Formula & Space group & Method & Double refraction & Index of refraction & lab value \\
\hline
ferroelectric LiNbO$_3$ & R3c & r2SCAN, of the electrons alone, at long wavelengths & 0.060 & 2.213 & size of the birefringence 0.09 (single crystal, at 589 nm), refractive index 2.21 (at 1550 nm) \\